Within DFT-r2SCAN, Ru2ZrSi [Fm-3m, No. 225] (for T = 300 K) is found to have a median MFP of heat-carrying phonons of 22 nm, a median group velocity of heat-carrying phonons of 2.9 km s⁻¹ and a median lifetime of heat-carrying phonons of 8.8 ps. Within DFT-r2SCAN, CaPdIn [Pnma, No. 62] is found to have a max. phonon frequency of 192 cm^-1, a DOS-weighted average phonon frequency ω_av of 120 cm^-1, a Debye temperature from the mean lattice vibrational frequency of 231 K, a maximum phonon gap width Δω_max of 0 cm^-1, a zero-point energy of 22.4 meV atom⁻¹ and a specific isochoric heat capacity c_v at T = 298 K of 0.278 J/g·K. Bi 4f7/2 in Bi2WO6 (bismuth tungstate) [Aea2, No. 41] was studied in DFT-HSE06, where its E_B referred to the valence-band maximum (VBM) equals 155.17 eV. FeAsO4 [P-1] was studied in r²SCAN+U (remark: without LO-TO splitting), where its highest optical phonon frequency at Γ equals 898 cm^-1.